Calculated properties

crystal; symmetry; method; calculated excess of the least direct gap over the band gap by DD-RSH-CAM [eV]
monoclinic LiGe₂Br₅; Cm; DD-RSH-CAM with spin-orbit coupling; 0.06
Cs4Te3S3; P21; DD-RSH-CAM with spin-orbit coupling; 0.08
rhombohedral lithium vanadium chloride LiVCl₆; R3̄; DD-RSH-CAM; 0.03
chalcopyrite magnesium silicon arsenide; -; DD-RSH-CAM with spin-orbit coupling; 0.00
tetragonal ordered Ga₀.₂₅Al₀.₇₅Sb; I4̄2m; DD-RSH-CAM with spin-orbit coupling; 0.17
BaAu2SnTe4; P-421c; DD-RSH-CAM with spin-orbit coupling; 0.21
tetragonal BeAl₂SiAs₄; I4̄; DD-RSH-CAM with spin-orbit coupling; 0.00
Sb(BO3)(TeO3); P-1; DD-RSH-CAM with spin-orbit coupling; 0.00